Calculated properties

Ge4S2SeTe (Cm) / B3LYP / calculated band gap Eg: 1.01 eV
ordered Sr₀.₇₅Ca₀.₂₅F₂ (Pm3̄m, no. 221) / GW (G₀W₀@r2SCAN) / calculated band gap Eg: 10.34 eV
HgGa₄Sb₄Te (R3m, no. 160), +1% axial strain in the [112̄0] direction / HSE06 / calculated band gap Eg: 0.43 eV
NaO (C2/m) / r2SCAN+D3(BJ) / calculated band gap Eg: 2.69 eV
Sb₂Se₃ (P1̄, no. 2), cell parameters taken from Sb₂S₃ / r2SCAN+D3(BJ) / calculated band gap Eg: 1.04 eV [experiment: unstrained Sb2Se3 (Pnma): band gap = 1.15 eV]
VRh₂Pd (P4/mmm, no. 123) / HSEsol / calculated band gap Eg: 0.00 eV
Ga₂AlPSb₂ (P3m1, no. 156), +1.5% axial strain in the [11̄00] direction / HSE06 / calculated band gap Eg: 0.00 eV
AlBN₂ (Pmc2₁, no. 26) / HSE06 / calculated band gap Eg: 5.55 eV